Computed values

We ran r2SCAN+rVV10 on BiMgSb2 (P4/mmm, no. 123) and found that its magnetic moment is 0.00 μB per atom.
We ran r2SCAN+rVV10 on vacancy-ordered double perovskite potassium hexaiodoplatinate(IV) (Fm-3m, no. 225) and found that its magnetic moment is 0.00 μB per atom.
When Zn2Li2Se3 (R-3m, no. 166) is calculated with HSE06+D3, the magnetic moment is 0.00 μB per atom.
When potassium magnesium chloride (KMgCl3) (P4/mbm, no. 127) is calculated with HSE, the calculated band gap is 6.01 eV.